Simulation summary

Task: estimate the r2SCAN+rVV10 on r2SCAN geometries result for the recoil ejection of O from the surface of initially bare cubic TaN(100), then modified (N replaced by O: 1.3 per nm²) (0.77 nm² slab at 0 K, outermost O launched along the outward normal, 1 bond to substrate Ta) (remark: not checked against measurements; may be of another electronic state than r2SCAN's).
Answer: energy required to fully detach neutral O without re-optimisation of any atomic positions 8.95 eV

Q: What does harmonic transition-state theory on rev-vdW-DF2 give for the reaction H2* + Cl* → HCl* + H* on Al-terminated RuAl(100) precovered with 5.6 Cl per nm² (1.07 nm² cell) (remark: this method missed its lab check on clean surfaces' barriers; the search may have missed a lower arrangement of the layer)?
A: The log10 k_fwd (s⁻¹ per site, unit coverages) at 200 °C is 1.0, the log10 k_fwd (s⁻¹ per site, unit coverages) at 300 °C is 3.0 and the log10 k_fwd (s⁻¹ per site, unit coverages) at 400 °C is 4.4.

Q: What does rev-vdW-DF2 give for the formation of 2 NH₂* from N₂H₄* on Mo(110) at a precoverage of 2.9 (CH₃)₃CN nm⁻² (surface cell area 1.75 nm²)?
A: The breaking N–N bond length in the transition state is 1.79 Å, the absolute value of the transition-state imaginary frequency, frozen slab is 561 cm⁻¹, the net QTAIM charge on the adsorbate in the transition state is -0.23 e and the zero-point energy correction to the forward activation energy is -0.09 eV.

Q: What does DFT (r2SCAN) give for Zn-doped GaAlAs₂ (P-4m2, 6.25% of Al sites substituted, 6.8×10²⁰ cm⁻³) (ordered alloy, neutral dopants in a periodic supercell, undoped r2SCAN lattice parameters, without SOC) (remark: not checked against measurements)?
A: The height of the valence-band maximum (VBM) above the Fermi energy is 0.179 eV and the energy difference between the conduction band edge and the Fermi level (Ec − EF) is 1.573 eV.

Q: What does PW6B95-D3(BJ)//ωB97X-D3(BJ) give for the post-reaction complex of the ligand exchange HfH₂Cl₂ + SiH₄ → HfH₃Cl + SiH₃Cl in the gas phase (multiplicity = 1) (remark: not checked against measurements)?
A: The enthalpy relative to the separated reactants at 298 K is 89.8 kJ mol⁻¹.

Q: What does LAK on r2SCAN geometries give for a Zn atom (bonded to 4 O; 3.39 Å from the defect) at an O vacancy (charge +2; the missing O was bonded to 2 Ga and 1 Zn; nearest metals Ga at 2.1 Å, Zn at 2.6 Å, Zn at 3.0 Å, Ga at 3.3 Å and Zn at 3.4 Å) in amorphous Ga-Zn-O with Ga:Zn = 1:5 (remark: such values missed their lab check; a learned potential made the glass; the sign means little, as η is near 1)?
A: The zinc-67 quadrupolar coupling C_Q is -17.6 MHz.

Task: estimate the LAK on r2SCAN geometries result for an In atom (bonded to 5 O at 2.06 to 2.18 Å) in amorphous In-Ga oxide (In:Ga = 1:5) (defect-free, quenched sample 3) (remark: such values missed their lab check, which had only other elements; a learned potential made the glass).
Answer: ¹¹⁵In quadrupolar coupling constant C_Q 252 MHz

Q: What does DFT-PBEsol give for the band of the rock of CH3 bonded to Si (the 2nd highest in wavenumber of 3 such; 3 modes per cell) at the reacting site after the step SiMe3(NMe2) → SiMe3* + NMe2* on clean β-Si₃N₄(0001) slab (cell area 1.5 nm²) (remark: not checked against measurements; the product may have lower forms; rough, from few k-points)?
A: The IR intensity per cell summed over both in-plane directions is 350 km/mol.

Q: What does DFT (r2SCAN) give for Sn_i in a-C:H with 36 at.% H (midgap Fermi level) (remark: not checked against measurements; the glass is a bond-switching model; no lower charge was tried)?
A: The most stable charge state is 0.00 e.

Q: What does DFT (r2SCAN) give for an In atom (bonded to 6 O; 3.75 Å from the defect) at interstitial H (charge -1; as H on metal; nearest metals Zn at 1.7 Å, In at 1.9 Å, In at 2.2 Å, In at 2.8 Å and In at 3.2 Å) in amorphous In-Ga-Zn oxide (In:Ga:Zn = 3:1:2) (remark: such values missed their lab check, which had only other elements; a learned potential made the glass; usually not the lowest form at this charge)?
A: The ¹¹⁵In quadrupolar coupling constant C_Q is -203 MHz and the η (EFG) is 0.29.

Task: estimate the transition-state theory on rev-vdW-DF2//r2SCAN+rVV10 result for the reaction AsH2C(CH3)3(g) + CH3* → AsHC(CH3)3* + CH4(g) (exchange with a surface group; the molecule's H atom bonds to the surface group's C atom, and the rest of the molecule stays on the surface) at a surface Ga atom on otherwise clean GaAs(001)-c(4×4)α (a neighbouring As bears H, the dimer is the middle one of its block, 1.28 nm² cell) (remark: not checked against measurements).
Answer: log k (base 10, s⁻¹) referenced to the adsorbed state, T = 400 °C 1.9, log k (base 10, s⁻¹) referenced to the adsorbed state, T = 550 °C 3.9 and log k (base 10, s⁻¹) referenced to the adsorbed state, T = 700 °C 5.2

Q: What does rev-vdW-DF2 give for the reaction Zr(CH3NCH2)(N(CH3)2)* → Zr(N(CH3)2)* + CH3NCH2* on Al-terminated D023-ZrAl3(110)?
A: The d(Zr–N) at the transition state for the bond being cleaved is 3.49 Å, the absolute value of the transition-state imaginary frequency, frozen slab is 63 cm⁻¹, the net QTAIM charge on the adsorbate in the transition state is -0.58 e and the zero-point energy correction to the forward activation energy is -0.03 eV.